Sc6Ru5Sn (C2/m), W substituting for Sc (9-fold site), 1 in 12
functional: PBEsol
electronic DOS in a window of about ±0.4 eV centered on the Fermi energy: 0.429 states/eV per atom

Ag4Cu2Al7In (#8), far pair
functional: PBEsol
electronic DOS in a window of about ±0.4 eV centered on the Fermi energy: 0.346 states/eV per atom
binding energy Eb of the defect pair (negative for attraction): -0.092 eV